I1 O5 Sr2(1 0 0) surface (C2), thickness t = 13.6 Å by MS0 (remark: doubtful: the cells may differ in a second way, such as a distortion that only some of them made, so their differences needn't come from the stated change) => density of states within about 0.2 eV of the Fermi level 0.422 states/eV per atom
C5 Ta3 W2 (Immm) by r2SCAN+D3(BJ) => density of states within about 0.2 eV of the Fermi level 0.357 states/eV per atom